low-density amorphous InGaZnO₄ (5.53 g/cm³), O atom (bonded to 2 In and 2 Ga; to 3 In and 1 Ga without the defect; 3.01 Å from the defect) at an O vacancy holding one H (charge -1; as H on metal; the missing O was bonded to 2 In, 1 Ga and 1 Zn; nearest metals Zn at 1.6 Å, In at 2.0 Å, In at 2.7 Å, Ga at 3.3 Å and Zn at 3.4 Å) / LAK on r2SCAN geometries (remark: such values missed their lab check; a learned potential made the glass; metals trap two of the electrons, and in HSE06 such forms are almost never as stable as charge +1; includes a lasting rearrangement of the glass) / ¹⁷O C_Q -3.63 MHz